First-principles data

Crystal, Case, Functional, Remark, e²qQ/h for ¹⁷O [MHz], Voronoi spin population of the atom [electrons]
monoclinic hafnium dioxide, "Ba-F pair (BaHf–FO), charge 0, spin 1/2, on the O site with 3 Hf at a mean 2.08 Å, about C1 symmetry, nucleus: O with 3 Hf at 2.00 to 2.88 Å, 1 O at 2.04 Å and 1 Ba at 2.45 Å, 2.04 Å from the atom with the most spin", r2SCAN on HSE06 geometries, this charge is never the stable one, -6.01, 0.420